[PBEsol on rescaled r2SCAN geometries] Cu (space group Fm-3m), B-N pair (interstitial B and interstitial N), supercell: 108 sites, separation: 4.35 Å, shared host neighbors: none, Cu neighbors: 6 for B, 6 for N (remark: not checked against measurements; the lone B has another site of nearly the same energy; may not be converged with the k-mesh): binding energy (positive if they attract) = 0.038 eV
[RPBE on rescaled r2SCAN geometries] Al (space group Fm-3m), Ti-N pair (Ti on Al's site and interstitial N), supercell size: 108 sites (remark: not checked against measurements; takes r2SCAN's k-mesh correction, which is too large for this functional; the interaction reaches far, so further shells and periodic images may matter): binding energy (of the most stable configuration found, positive if they attract) = 0.134 eV